Computed values

r2SCAN predicts that ordered Zr2N2Te0.25Se0.75 in Imm2, no. 44 has an enthalpy of formation of -1.87 eV atom⁻¹.
PET-MAD-S 1.6 (machine-learned potential) predicts that ordered Ga0.5Al0.5As0.5Sb0.5 in Cm, no. 8 has an enthalpy of formation of 0.04 eV atom⁻¹.